Simulation summary

| Formula | Method | Remark | Work function of the separated electrode [eV] | Work per unit area to separate the interface without relaxation [J/m2] |
|---|---|---|---|---|
| interface between Re3Fe and a-Al2O3 | r2SCAN | a learned potential made the glass | 4.440 | 2.232 |
| interface between crystalline ScWC2 and a-ZrO2, with 2 O/nm² at the interface | r2SCAN | a learned potential made the glass | 4.728 | 3.847 |